Q: What does DFT-LDA give for orthorhombic ordered Zr0.5Hf0.5N in Pmmn (-0.75% strain applied along the [010] axis)?
A: The density of states within about 0.2 eV of the Fermi level is 0.262 states/eV per atom.

Task: estimate the DFT (PBEsol) result for orthorhombic Ru3Ir in Pmm2.
Answer: density of states within about 0.2 eV of the Fermi level 0.852 states/eV per atom

Q: What does DFT (PBEsol) give for tetragonal CsAg2SbTe4 in I-42m (remark: doubtful)?
A: The density of states within about 0.2 eV of the Fermi level is 0.099 states/eV per atom.

Q: What does DFT (PBEsol) give for rhombohedral CdZrBi2 in R-3m?
A: The density of states within about 0.2 eV of the Fermi level is 0.480 states/eV per atom and the mean Fermi velocity is 6.310 10⁵ m/s.

Q: What does DFT (PBE) give for Pb2TiTaO6 in P4/mmm?
A: The density of states within about 0.2 eV of the Fermi level is 0.306 states/eV per atom.

Q: What does DFT (PBE) give for hcp Ni in P63/mmc?
A: The density of states within about 0.2 eV of the Fermi level is 1.956 states/eV per atom, the mean Fermi velocity is 2.184 10⁵ m/s, the spin polarisation near the Fermi level is -83.06 % and the largest spin moment on one atom is 0.682 μB.
When Ni (fcc, Fm-3m) is measured, the ordered moment is 0.6 μB (for Ni, 0 K, neutron diffraction).

Q: What does DFT (PBE) give for hexagonal TiMoN2 in P-6m2?
A: The density of states within about 0.2 eV of the Fermi level is 0.340 states/eV per atom and the mean Fermi velocity is 2.036 10⁵ m/s.

Task: estimate the DFT (PBEsol) result for Ag (external pressure of 4 GPa).
Answer: density of states within about 0.2 eV of the Fermi level 0.257 states/eV per atom, mean Fermi velocity 14.36 10⁵ m/s and melting point 1411 K
Experiment gives Ag (Fm-3m) at ambient pressure a melting point of 961 °C (>99% pure).

Q: What does r2SCAN meta-GGA give for trigonal InBNSb in P3m1 (under biaxial strain of +2.4% in the (0001) plane, other dimensions fixed)?
A: The density of states within about 0.2 eV of the Fermi level is 0.124 states/eV per atom, the energy relative to the unstrained cell is 13.90 meV/atom and the mean in-plane stress, positive in tension is 5.146 GPa.

Task: estimate the LDA+SOC result for WC-type NbN (-1% (0001) biaxial strain).
Answer: density of states within about 0.2 eV of the Fermi level 0.116 states/eV per atom

Q: What does SCAN give for a sheet of TiSSe (uniaxial strain of +2.4% in the sheet plane, transverse to the shortest primitive vector) (remark: doubtful)?
A: The density of states within about 0.2 eV of the Fermi level is 0.127 states/eV per atom.

Q: What does TPSS give for FeCo in R-3m (on the lattice of IrCo)?
A: The density of states within about 0.2 eV of the Fermi level is 1.068 states/eV per atom, the mean Fermi velocity is 2.838 10⁵ m/s, the spin polarisation near the Fermi level is -71.45 % and the largest spin moment on one atom is 2.738 μB.
In experiments on unstrained Fe0.5Co0.5 (B2, Pm-3m), the ordered moment is 3 μB (for Fe, ordered alloy, approximate value, polarised neutron diffraction).

Task: estimate the PW91 result for orthorhombic YIn3N4 in Pmmm (remark: doubtful).
Answer: density of states within about 0.2 eV of the Fermi level 0.011 states/eV per atom

Task: estimate the DFT (PBEsol) result for hexagonal AlB2 in P6/mmm.
Answer: density of states within about 0.2 eV of the Fermi level 0.123 states/eV per atom

Q: What does DFT (PBE) give for cubic NaPb in Pm-3m?
A: The density of states within about 0.2 eV of the Fermi level is 0.448 states/eV per atom, the mean Fermi velocity is 11.19 10⁵ m/s, the shear modulus (Hill average) is 8.42 GPa, the Young's modulus (Hill average) is 22.60 GPa, the elastic constant C11 is 26.51 GPa and the elastic constant C12 is 22.49 GPa.

Task: estimate the WC result for MoReS2Se2 in P3m1.
Answer: density of states within about 0.2 eV of the Fermi level 0.474 states/eV per atom

Q: What does DFT (PBEsol) give for beta-LiAl in Fd-3m?
A: The density of states within about 0.2 eV of the Fermi level is 0.178 states/eV per atom, the mean Fermi velocity is 5.497 10⁵ m/s and the melting point is 874.2 K.
In experiments on it, the melting point is 718 °C, or 991 K.

Q: What does DFT (PBE) give for L10 AuCu in P4/mmm?
A: The density of states within about 0.2 eV of the Fermi level is 0.295 states/eV per atom, the mean Fermi velocity is 9.391 10⁵ m/s, the shear modulus (Hill average) is 35.74 GPa, the Young's modulus (Hill average) is 98.88 GPa, the elastic constant C11 is 191.4 GPa and the elastic constant C12 is 113.6 GPa.
When AuCu (fcc, Fm-3m) is measured, the Young's modulus is 102.97 GPa (polycrystal).

Q: What does r2SCAN+rVV10 give for hexagonal BiPd in P63/mmc?
A: The density of states within about 0.2 eV of the Fermi level is 0.456 states/eV per atom and the mean Fermi velocity is 8.768 10⁵ m/s.

Q: What does DFT (PBEsol) give for Ta2Co in I4/mcm?
A: The density of states within about 0.2 eV of the Fermi level is 0.821 states/eV per atom, the Drude plasma energy (mean over directions) is 3.736 eV, the Drude plasma energy (in the basal plane) is 3.766 eV, the Drude plasma energy (along c) is 3.676 eV, the resistivity times mean free path, ρλ (mean over directions) is 12.45 10⁻¹⁶ Ω m² and the resistivity times mean free path, ρλ (in the basal plane) is 12.46 10⁻¹⁶ Ω m².

Task: estimate the DFT (PBE) result for orthorhombic SnFeH2 in Cmmm.
Answer: density of states within about 0.2 eV of the Fermi level 0.652 states/eV per atom, spin polarisation near the Fermi level -54.36 % and largest spin moment on one atom 2.091 μB

Task: estimate the AM05 result for A15 V3Al.
Answer: density of states within about 0.2 eV of the Fermi level 1.802 states/eV per atom, spin polarisation near the Fermi level 0.88 % and largest spin moment on one atom 0.217 μB

Q: What does DFT-LDA give for tetragonal TlGaBi2 in P4/mmm (external pressure of 1.5 GPa) (remark: doubtful)?
A: The density of states within about 0.2 eV of the Fermi level is 0.457 states/eV per atom.

Task: estimate the DFT (PBEsol) result for trigonal SrAl2Si2 in P-3m1 (+2% strain applied along the [0001] axis).
Answer: density of states within about 0.2 eV of the Fermi level 0.142 states/eV per atom, energy relative to the unstrained cell 2.421 meV/atom and uniaxial stress, positive in tension 1.797 GPa